First-principles data

| formula | space group | system | functional | remark | result |
|---|---|---|---|---|---|
| tetragonal HfPt<sub>2</sub>Zn | P4/mmm | - | r²SCAN | - | ρ<sub>0</sub> × λ (∥ c) 5.428 10⁻¹⁶ Ω m² |
| trigonal Ru<sub>3</sub>Si<sub>2</sub> | P-3m1 | - | r²SCAN | - | ρ<sub>0</sub> × λ (∥ c) 7.521 10⁻¹⁶ Ω m² |
| hexagonal TiNiIn | P6<sub>3</sub>/mmc | - | r²SCAN | - | ρ<sub>0</sub> × λ (∥ c) 4.657 10⁻¹⁶ Ω m² |
| BaRh2Cu | R-3m | - | r²SCAN | doubtful: two programs disagree under PBEsol | ρ<sub>0</sub> × λ (∥ c) 457.6 10⁻¹⁶ Ω m² |
| Ta5Zn | P-62m | - | GGA-PBEsol | - | ρ<sub>0</sub> × λ (∥ c) 8.489 10⁻¹⁶ Ω m² |
| trigonal SrMgIn<sub>2</sub>Zn<sub>2</sub> | P-3m1 | at the lattice parameters of SrMgAg<sub>2</sub>Zn<sub>2</sub> | r²SCAN | - | ρ<sub>0</sub> × λ (∥ c) 19.38 10⁻¹⁶ Ω m² |
| SrCuIn3 | I4mm | - | r²SCAN | - | ρ<sub>0</sub> × λ (∥ c) 14.97 10⁻¹⁶ Ω m² |
| hexagonal Ga<sub>5</sub>Si | P-62m | at the lattice parameters of Al<sub>5</sub>Si | GGA-PBEsol | doubtful | ρ<sub>0</sub> × λ (∥ c) 4.730 10⁻¹⁶ Ω m² |
| tetragonal Pd<sub>2</sub>NiAl<sub>3</sub> | P4/mmm | - | GGA-PBEsol | - | ρ<sub>0</sub> × λ (∥ c) 9.926 10⁻¹⁶ Ω m² |
| HfGe | P63/mmc | started as wurtzite | GGA-PBEsol | - | ρ<sub>0</sub> × λ (∥ c) 34.98 10⁻¹⁶ Ω m²; energy relative to the Fm-3m phase 423.4 meV atom⁻¹ |
| tetragonal CaAg<sub>3</sub>Ge | P4mm | at the lattice parameters of CaPd<sub>3</sub>Ge | r²SCAN | - | ρ<sub>0</sub> × λ (∥ c) 11.80 10⁻¹⁶ Ω m² |
| AuCuGa | P3m1 | - | GGA-PBEsol | - | ρ<sub>0</sub> × λ (∥ c) 10.77 10⁻¹⁶ Ω m² |
| hexagonal Hf<sub>2</sub>Al | P6<sub>3</sub>/mmc | at the lattice parameters of Nb<sub>2</sub>Al | GGA-PBEsol | - | ρ<sub>0</sub> × λ (∥ c) 7.582 10⁻¹⁶ Ω m² |
| trigonal Ti<sub>2</sub>RhAl<sub>3</sub> | P3m1 | - | GGA-PBEsol | doubtful | ρ<sub>0</sub> × λ (∥ c) 95.48 10⁻¹⁶ Ω m² |
| tetragonal SrAg<sub>2</sub>GaSi | I4mm | - | r2SCAN+D3(BJ)-ATM | - | ρ<sub>0</sub> × λ (∥ c) 10.71 10⁻¹⁶ Ω m² |
| rhombohedral Ca<sub>2</sub>Rh<sub>3</sub>P | R-3m | - | r²SCAN | - | ρ<sub>0</sub> × λ (∥ c) 12.59 10⁻¹⁶ Ω m² |
| tetragonal TaNbZn | P4/nmm | - | r²SCAN | - | ρ<sub>0</sub> × λ (∥ c) 17.40 10⁻¹⁶ Ω m² |
| Sr2NiCuAs2 | P-6m2 | - | GGA-PBEsol | doubtful: two programs disagree under PBEsol | ρ<sub>0</sub> × λ (∥ c) 192.0 10⁻¹⁶ Ω m² |
| rhombohedral CoPtGe<sub>2</sub>Si<sub>2</sub> | R-3m | at the lattice parameters of CoNiGe<sub>2</sub>Si<sub>2</sub> | GGA-PBEsol | - | ρ<sub>0</sub> × λ (∥ c) 18.75 10⁻¹⁶ Ω m² |
| LuRh3B2 | P6/mmm | - | GGA-PBEsol | - | ρ<sub>0</sub> × λ (∥ c) 5.562 10⁻¹⁶ Ω m² |
| tetragonal Hf<sub>2</sub>TiC<sub>3</sub> | I4/mmm | at the lattice parameters of Hf<sub>2</sub>ZrC<sub>3</sub> | r²SCAN | - | ρ<sub>0</sub> × λ (∥ c) 26.18 10⁻¹⁶ Ω m² |
| PdPtGe | P4/nmm | on the lattice of PdNiGe | GGA-PBEsol | - | ρ<sub>0</sub> × λ (∥ c) 44.22 10⁻¹⁶ Ω m² |
| tetragonal CaZrGa | P4/nmm | - | r²SCAN | - | ρ<sub>0</sub> × λ (∥ c) 99.81 10⁻¹⁶ Ω m² |
| TaVGe | P4/nmm | - | GGA-PBEsol | - | ρ<sub>0</sub> × λ (∥ c) 13.81 10⁻¹⁶ Ω m² |
| AgGa2Ge | P4/mmm | on the lattice of MgGa2Ge | GGA-PBEsol | - | ρ<sub>0</sub> × λ (∥ c) 7.568 10⁻¹⁶ Ω m² |
| hexagonal BaSrZn<sub>4</sub> | P6/mmm | at the lattice parameters of BaSrAu<sub>4</sub> | r²SCAN | - | ρ<sub>0</sub> × λ (∥ c) 20.90 10⁻¹⁶ Ω m² |
| tetragonal CaZnCu | P4/nmm | - | GGA-PBEsol | - | ρ<sub>0</sub> × λ (∥ c) 22.23 10⁻¹⁶ Ω m² |
| La3In2Ge | P-3m1 | - | r²SCAN | - | ρ<sub>0</sub> × λ (∥ c) 27.11 10⁻¹⁶ Ω m² |
| Ta4CN | I-4m2 | - | r²SCAN | - | ρ<sub>0</sub> × λ (∥ c) 18.54 10⁻¹⁶ Ω m² |
| Zr2InAlC | P4/mmm | - | GGA-PBEsol | - | ρ<sub>0</sub> × λ (∥ c) 10.24 10⁻¹⁶ Ω m² |
| hexagonal SrRhP | P6<sub>3</sub>/mmc | - | GGA-PBEsol | doubtful | ρ<sub>0</sub> × λ (∥ c) 80.02 10⁻¹⁶ Ω m² |
| tetragonal SrCu<sub>2</sub>Ge<sub>2</sub> | I4/mmm | - | GGA-PBEsol | - | ρ<sub>0</sub> × λ (∥ c) 9.923 10⁻¹⁶ Ω m² |